Crystal  Space group  System  Functional  Remark  Activation energy for vacancy-mediated diffusion at equilibrium, referenced to the most stable site [eV]
Zr  P63/mmc  dissolved Ga  PBEsol on r²SCAN geometries  the same calculation in r2SCAN missed its lab check on differences between solutes  3.10